Simulation summary

crystal; symmetry; method; net magnetization [Bohr magnetons per atom]
GaNb4Te6Se2; No. 44; r2SCAN+rVV10; 0.1
Pd2PtAu2; No. 12; DFT-r2SCAN; 0.1
Ca2CoZnC; No. 123; DFT-r2SCAN; 0.0
CeIr2Sn2; No. 129; DFT-r2SCAN; 0.0
NaMgCrCl6; No. 163; r2SCAN+U; 0.3
Li2CuF4; P4122; DFT-r2SCAN; 0.0
ScMnPdPt; No. 216; DFT-r2SCAN; 1.2
ScFeRh4Ga2; No. 123; DFT-r2SCAN; 0.0
NiPt2Zn3; P-3m1; DFT-r2SCAN; 0.0
ordered Ba0.8Sr0.2; No. 166; DFT-r2SCAN; 0.0
Cu2MnSb; No. 123; DFT-r2SCAN; 0.0
RbPbCo2Cl8; No. 148; r2SCAN+U+rVV10; 0.6
C2H3CuO2; P21/m; r2SCAN+rVV10; 0.0
CsCdNpSe3; No. 63; r2SCAN+rVV10; 0.7
Y5Zn2Ga; No. 140; DFT-r2SCAN; 0.0
Li3MnV(P2O7)2; No. 1; r2SCAN+U; 0.3